{"compound": "IrLaOP", "space_group": "No. 129", "method": "Ziman's formula (on r²SCAN's electron-phonon coupling, with PBEsol's spin-orbit correction)", "relative increase in electron-phonon resistivity with temperature at room temperature in r²SCAN (spin-orbit correction included, if any) [% per K]": 0.384}
{"compound": "MgSe4Y2 spinel", "method": "r2SCAN", "lattice thermal conductivity along the a axis at room temperature from the Boltzmann transport equation with r2SCAN [W m-1 K-1]": 5.96, "BTE-calculated b-direction phonon thermal conductivity κ_ph at room temperature in r2SCAN [W m-1 K-1]": 5.96, "lattice thermal conductivity along the c axis at room temperature (BTE, r2SCAN) [W m-1 K-1]": 5.96, "phonon mean free path at 50% cumulative lattice thermal conductivity at room temperature (BTE, r2SCAN) [nm]": 94.7, "direction-averaged phonon thermal conductivity of the isotopically pure crystal at room temperature from the Boltzmann transport equation with r2SCAN [W m-1 K-1]": 6.04, "relative weight of four-phonon processes in the scattering of heat-conducting phonons at room temperature (r2SCAN Boltzmann transport) [%]": 9.3}
{"compound": "rock-salt ScSe", "space_group": "Fm-3m", "system": "spin-orbit: if heavy", "method": "r2SCAN", "ρ(300 K) for 8 nm × 8 nm wire (r2SCAN, SOC-corrected where applicable) [μΩ cm]": 62.6}
{"compound": "ordered Sc0.25Al0.75N", "space_group": "No. 38", "method": "HSE06, without spin-orbit coupling", "calculated photodiode band gap [eV]": 4.13}